First-principles data

Q: What does HSE06+D3(BJ) give for tantalum disulphide (R$\bar{3}$m, No. 166) (-2.4% uniaxial deformation along [1$\bar{1}$00])?
A: The lowest optical-branch frequency at the BZ center (negative for an imaginary mode) is 238.6 cm^-1.

Task: estimate the PET-OMat-S (machine-learned potential) result for rock-salt HfC (Fm-3m) (+0.5% uniaxial strain along [110]).
Answer: lowest optical-branch frequency at the BZ center (negative for an imaginary mode) 356.4 cm^-1

Q: What does DFT (r2SCAN) give for GaIn$_{6}$P$_{3}$As$_{4}$ (R3m, No. 160)?
A: The lowest optical-branch frequency at the BZ center (negative for an imaginary mode) is 28.23 cm^-1.

Q: What does DFT-PBEsol give for ordered NbAs$_{0.125}$P$_{0.875}$ (Cmm2, No. 35) ((010) in-plane biaxial strain of +1.6%)?
A: The lowest optical-branch frequency at the BZ center (negative for an imaginary mode) is 87.35 cm^-1.

Task: estimate the PET-OMat-S (machine-learned potential) result for ordered Zr$_{0.5}$Ti$_{0.5}$Zn$_{2}$ (F$\bar{4}$3m, No. 216).
Answer: lowest optical-branch frequency at the BZ center (negative for an imaginary mode) 99.44 cm^-1

Q: What does PET-OMat-S (machine-learned potential) give for In$_{2}$Sr$_{2}$PAs (P$\bar{6}$m2, No. 187)?
A: The lowest optical-branch frequency at the BZ center (negative for an imaginary mode) is -85.05 cm^-1.

Task: estimate the DFT-PBEsol result for In$_{3}$Pd$_{2}$Ni (P$\bar{3}$m1, No. 164).
Answer: lowest optical-branch frequency at the BZ center (negative for an imaginary mode) 59.35 cm^-1

Q: What does DFT-PBEsol give for Be₂HgZnTe₄ (P3m1)?
A: The lowest optical-branch frequency at the BZ center (negative for an imaginary mode) is 21.31 cm^-1.

Task: estimate the DFT-PBEsol result for ordered Mg$_{0.25}$Zn$_{0.75}$O (Cmcm, No. 63).
Answer: lowest optical-branch frequency at the BZ center (negative for an imaginary mode) 56.42 cm^-1, average κ$_{L}$ at 300 K 17.99 W m⁻¹ K⁻¹ and average κ$_{L}$ at 300 K (isotopically pure) 18.91 W m⁻¹ K⁻¹

Task: estimate the DFT (r2SCAN) result for ZrNbN2 (P4/mmm) (+2.25% shear strain between [110] and [001]).
Answer: lowest optical-branch frequency at the BZ center (negative for an imaginary mode) 132.3 cm^-1

Q: What does DFT (r2SCAN) give for In$_{3}$BN$_{2}$As$_{2}$ (Cm, No. 8)?
A: The lowest optical-branch frequency at the BZ center (negative for an imaginary mode) is 54.72 cm^-1.

Q: What does PET-OMat-S (machine-learned potential) give for ZnBeS$_{2}$ (P$\bar{4}$m2, No. 115)?
A: The lowest optical-branch frequency at the BZ center (negative for an imaginary mode) is 144.4 cm^-1.